## KLaSSe in No. 160, (11-20) facet, thickness t = 8.6 Å
HSE06 results
theoretical energy band gap: 3.24 eV

## Cu<sub>3</sub>Zn intermetallic in No. 12, neutral Cu vacancy (V<sub>Cu</sub>) (site 2 of 3), 32-site supercell, μ_Zn at the Zn-rich limit
HSE06 results
remark: doubtful: it includes the strain energy of another functional's geometry
formation energy: 0.73 eV

## tantalum telluride TaTe<sub>4</sub> in No. 66, Cr substituting for Ta (Cr<sub>Ta</sub>), 1 of 8 replaced
MACE-MPA-0 (machine-learned potential) results
remark: doubtful
substitution energy E<sub>sub</sub>: 1.32 eV

## ordered MoS<sub>0.25</sub>Se<sub>1.25</sub>Te<sub>0.5</sub> in No. 156, neutral Mo vacancy (V<sub>Mo</sub>) (site 3 of 4), cell size N<sub>atoms</sub> = 36
rev-vdW-DF2 results
theoretical energy separation between the highest filled and lowest empty states: 0.000 eV

## yttrium palladium zinc silicide Y<sub>3</sub>PdZn<sub>3</sub>Si<sub>2</sub> in No. 157, neutral Pd self-interstitial (Pd<sub>i</sub>), cell size N<sub>atoms</sub> = 27
LDA results
density of states within about 0.4 eV of the Fermi energy: 0.432 states/eV per atom

## ordered Hf<sub>0.2</sub>Ti<sub>0.8</sub>Zn in No. 123
r2SCAN results
lattice parameter a: 3.151 Å
lattice parameter c: 15.81 Å
crystallographic density D<sub>x</sub>: 7.373 g/cm^3
mean NN distance: 2.717 Å
mean Ti–neighbor distance (8 nearest neighbors): 2.706 Å

## Ti<sub>3</sub>Fe<sub>4</sub>Ga intermetallic in No. 123, (110) facet, thickness t = 4.1 Å
PBEsol results
remark: doubtful
magnetization M: 0.51 μ_B/atom

## PdAsO<sub>4</sub> in No. 109, (110) facet, thickness t = 4.6 Å
r2SCAN results
specific surface energy: 0.55 J/m2

## ordered MgSnP<sub>1.5</sub>As<sub>0.5</sub> in No. 5, Se substituting for P (Se<sub>P</sub>) (site 1 of 2), 1 of 12 replaced
BEEF-vdW results
theoretical largest gap near E<sub>F</sub>: 0.938 eV
theoretical energy separation between the highest filled and lowest empty states: 0.000 eV

## calcium zinc silicide CaZn<sub>4</sub>Si<sub>3</sub> in No. 123, neutral Zn-on-Si antisite defect (Zn<sub>Si</sub>) (5-fold site), relative to the pure elements, supercell of 32 atoms
LDA results
remark: doubtful: it includes the strain energy of another functional's geometry
formation energy: 0.19 eV

## TaRu3Al2 in P4/mmm, (110) surface, 8.7 Å film
HSE06 results
remark: doubtful: it includes the strain energy of another functional's geometry
specific surface energy: 2.77 J/m2

## niobium carbide Nb<sub>2</sub>C in No. 164, Ge substituting for Nb (Ge<sub>Nb</sub>), 1 of 18 replaced
r2SCAN results
density of states within about 0.4 eV of the Fermi energy: 0.367 states/eV per atom